DFT results

Formula; Case; Theory; Remark; Result
complexation reaction [Ge(OH)4] + C6H6O3 → [Ge(C6H5O3)(OH)3(H2O)] in water; ligand, in any protonation state: maltolate; ωB97M-V/SMD//B3LYP-D4 with no outer waters; not checked against measurements, and ωB97M-V/SMD's mean absolute error on binding constants is 9.3 log units; "log K at 25 °C -1.1; ΔrG° at 25 °C 6.4 kJ mol⁻¹"
the aqueous equilibrium [NbO(C6H5O2)(OH)2(H2O)] + C6H6O2 ⇌ [Nb(C6H4O2)(C6H5O2)(OH)2(H2O)] + H2O; ligand, in any protonation state: catecholate; ωB97M-V/SMD//B3LYP-D4 with 12 explicit outer waters; not checked against measurements, and ωB97M-V/SMD's mean absolute error on binding constants is 2.5 log units; "log K at 25 °C 1.1; ΔrG° at 25 °C -6.0 kJ mol⁻¹"
solution-phase reaction C9H7NO + [TiO(OH)4]²⁻ → H2O + [TiO(C9H6NO)(OH)3]²⁻ (solvent: water); ligand, in any protonation state: 8-hydroxyquinolinate; LC-ωPBE-D3(BJ)/SMD//B3LYP-D4 with no outer waters; not checked against measurements, and ωB97M-V/SMD's mean absolute error on binding constants is 9.3 log units; log K at 25 °C 4.5
aqueous speciation reaction [RuO(OH)4] + H3PO4 = [RuO2(H2PO4)(OH)(H2O)] + H2O; ligand, in any protonation state: phosphate; ωB97M-V/SMD//B3LYP-D4 with no outer waters; "not checked against measurements, and ωB97M-V/SMD's mean absolute error on binding constants is 9.3 log units; a closed shell was kept, though an open one is lower"; "log K at 25 °C -2.1; ΔrG° at 25 °C 12.1 kJ mol⁻¹"